When Cu(In)⁰ in ScCu₂InO₄ (P3̄m1) (under -1% of biaxial strain in the (0001) plane, 32-atom cell, from the pure elements) is calculated with DFT (LDA) (remark: doubtful: it includes the strain energy of another functional's geometry), the defect formation energy is 3.0 eV.